DFT results

| Crystal | Space group | Theory | Enthalpy of formation [eV per atom] |
|---|---|---|---|
| Rb2BaBr4 | I-42d | DFT (PBE) | -1.96 |
| Ti2SbN | P63/mmc | r2SCAN meta-GGA | -1.15 |